Calculated properties

unsupported 6-cation-layer HfO2 (111) slab cleaved from the monoclinic P21/c phase, bare, doped with 2 N for O and 1 O vacancy per 49 Å² cell, dopants in the outermost cation layer
functional: PBEsol on r2SCAN+rVV10 geometries
remark: not checked against measurements
dissolution energy of N from NH3 with formation of H2O: 2.450 eV per N
vacuum-level offset of the doped film minus that of the undoped film (dopant-side face relative to the opposite face): -0.66 eV